Computed values

DD-PBE0 on HSE06 geometries predicts that a tin-site vacancy neighboring substitutional tantalum on the tin site in tetragonal rutile SnO<sub>2</sub> (q = -2, S = 1/2, approximately C1 symmetry) has a net spin on all the O atoms of 1.01 electrons, a net spin on all the Sn atoms of -0.01 electrons and a net spin on all the Ta atoms of 0.00 electrons.